Compound; Space group; Case; Functional; Remark; ΔHf [eV atom⁻¹]
Ti3VAl2N2; P-3m1; ordered P-3m1 structure with 0% unlike-atom pairs; r²SCAN; -; -1.2
PbMg2SeTe2; P3m1; -; MS2; doubtful: it includes the strain energy of another functional's geometry; -0.7
K2AgAuTe2; P-6m2; -; r2SCAN+D3(BJ)-ATM; -; -0.8
ordered Ru2Si0.5Ge0.5; Pmc21; -; MACE-MPA-0 (machine-learned potential); -; -0.2
CoCuAl4O8; F-43m; -; LDA; doubtful: it includes the strain energy of another functional's geometry; -2.7
Hg2Zn3S2Se3; Imm2; -; HSE06; -; -0.7
Pt3Cu2; R-3m; -; LDA; doubtful: it includes the strain energy of another functional's geometry; -0.1
Ir5CuAl4; P4/mmm; -; PBEsol; -; -0.7